We ran ωB97M-V/SMD//B3LYP-D4 on the aqueous reaction H2O + SiH2Cl(SiH3) → HCl + SiH2(OH)(SiH3) (undissociated molecules at 1 mol/L in pure water, no explicit solvent) (remark: checked against only a few measurements) and found that its Gibbs free energy of reaction at 25 °C is 10.9 kJ mol⁻¹ and its electronic energy difference ΔEel (products minus reactants) is 25.0 kJ mol⁻¹.

When the reaction ScCp2Cl(g) + 11/2 [AlH(CH3)2]2(g) → Al3Sc(s) + 2 AlCp(g) + 5 Al(CH3)3(g) + AlCl(g) + 2 H2(g) + 7 CH4(g) is calculated with rev-vdW-DF2 (remark: this method missed its lab check, putting depositions too far uphill), the ZPE-uncorrected reaction energy (electronic energies only) is 3.12 eV, the reaction free energy at 200 °C with each gas at 1 bar is -3.20 eV, the reaction free energy at 300 °C with each gas at 1 bar is -4.52 eV and the reaction free energy at 400 °C with each gas at 1 bar is -5.81 eV.

When an isolated O⁰–Hg⁰ atom pair (ΔE = E_pair − ΣE_atom, lowest electronic state identified) is calculated with scalar-relativistic LDA (remark: not checked against measurements), the pair potential V(r) at r = 0.5 Å is 983.7 eV, the pair potential V(r) at r = 0.6 Å is 539.9 eV, the pair potential V(r) at r = 0.7 Å is 307.5 eV, the pair potential V(r) at r = 0.8 Å is 181.3 eV, the pair potential V(r) at r = 0.9 Å is 108.9 eV and the pair potential V(r) at r = 1 Å is 65.31 eV.

When H interstitial in amorphous In-Ga-O (In:Ga = 1:2) (sample-averaged value) is calculated with r2SCAN (remark: a learned potential made the glass; the activation energy is too high, to judge by measurements), the migration energy for long-range transport measured from the global-minimum site, charge state +1 is 1.37 eV.

We ran PBEsol on a C substitutional on In in InAs (net charge +1 e) (remark: from a small supercell, whose images affect the defect strongly; the host's gap nearly or wholly closes in this functional) and found that its C–As bond-stretching force constant (4 nearest As neighbours) is 3.7 eV/Å².

We ran r2SCAN+rVV10//rev-vdW-DF2 on Rh(CH2CHCH2)3* → Rh(CH2CHCH2)2(CH2CHCH)* + H* on Rh(111) precovered with 5.1 O/nm² (cell cross-section 1.57 nm^2) (remark: the same calculation in rev-vdW-DF2 missed its lab check on clean surfaces' barriers; the slab's lower magnetic state isn't used) and found that its activation barrier relative to the adsorbed reactant is 0.76 eV and its TS energy shift, covered minus clean surface, gas-referenced is 0.12 eV.

We ran r2SCAN on Ge (Fd-3m) with B on 0.781% of the Ge sites (3.4×10²⁰ cm⁻³) (periodic array of neutral dopants, at the undoped r2SCAN lattice, no spin-orbit coupling, conduction band edge taken at L) (remark: not checked against measurements) and found that its valence-band shift ΔEv relative to the undoped crystal, aligned at the host cores is 0.026 eV, its unfolded spectral weight of the valence band maximum is 99 %, its B contribution to the valence band maximum is 0.7 %, its change in CBM energy due to doping, with the host atom cores as reference is 0.011 eV, its spectral weight retained by the conduction band edge is 99 % and its B contribution to the conduction band minimum is 0.4 %.

We ran r2SCAN+rVV10 on the reaction Ru(EtCp)2 → Ru(EtCp)* + EtCp* (Ru(EtCp)2 = bis(ethylcyclopentadienyl)ruthenium) on W native oxide, modeled as a-WO3 with 4.1 OH/nm² (simulation cell cross-section 1.46 nm²) (remark: one patch of a glass that a learned potential made; the saddle covers only part of the step) and found that its q_Bader of the reacting W atom at the transition state is 2.86 e, its q_Bader of the reacting O atom at the transition state is -1.02 e and its q_Bader of the reacting Ru atom at the transition state is 0.86 e.

We ran B2GP-PLYP-D3(BJ)//ωB97X-D3(BJ) on e + ScI2 → I + ScI+ + 2e (dissociative ionization, gas phase) (remark: not checked against measurements) and found that its thermodynamic energy threshold E_thr at 0 K is 10.13 eV.

We ran HSE06 on Ag at an interstitial site in β-Si3N4 (No. 176) (total magnetization (μB): 0 for q = +1, 1 for q = 0) (remark: such values missed their lab check) and found that its relaxation energy in charge state +1, from the equilibrium geometry of charge state 0 is 0.87 eV, its Huang-Rhys parameter for charge state +1, from the relaxed geometry of charge state 0 is 12, its 1D effective phonon energy ħΩ, charge +1, +1/0 CCD is 63 meV, its relaxation energy in charge state 0, from the equilibrium geometry of charge state +1 is 0.82 eV, its Huang-Rhys parameter for charge state 0, from the relaxed geometry of charge state +1 is 12 and its 1D effective phonon energy ħΩ, charge 0, +1/0 CCD is 60 meV.

We ran HSE06 on an Al monovacancy next to an O monovacancy in theta-Al2O3 (charge +2, spin 3/2, on the Al site with 4 O at a mean 1.77 Å and the O site with 3 Al at a mean 1.83 Å, about Cs symmetry, nucleus: O with 3 Al at 1.80 to 1.94 Å, 2.98 Å from the atom with the most spin, mean of 2 alike) (remark: the ground state is unsure) and found that its ¹⁷O isotropic hyperfine coupling constant is -14.0 MHz, its ¹⁷O anisotropic HFCC A_aniso (A∥ = A_iso + 2A_aniso) is -27.4 MHz, its ¹⁷O quadrupole coupling constant is -7.18 MHz, its asymmetry parameter of the electric-field-gradient (EFG) tensor is 0.40, its spin density integrated over the atom's Voronoi cell is 0.502 electrons and its PAW-sphere s spin population of the atom is 0.009 electrons.

We ran harmonic transition-state theory on rev-vdW-DF2 on the reaction Al(iPr-amd)I* → AlI* + iPr-amd* on Al/Co-terminated CoAl(110) (iPr-amd: N,N'-diisopropylacetamidinate) (remark: this method missed its lab check on barriers; a bond is so stretched that an adsorbate may be little more than its pieces; the program warned about an electronic state; the barrier may be far too high, as the path may not begin at the reactant's lowest pose) and found that its base-10 logarithm of the forward reaction rate constant in s⁻¹ at 200 °C is -5.5, its base-10 logarithm of the forward reaction rate constant in s⁻¹ at 300 °C is -2.7 and its base-10 logarithm of the forward reaction rate constant in s⁻¹ at 400 °C is -0.7.